1. Ag2HgSiSe2Te2 (space group #6): r2SCAN distance from silicon to the closest atom in its first coordination shell 2.282 angstrom, distance from Si to its farthest first-shell neighbor 2.562 angstrom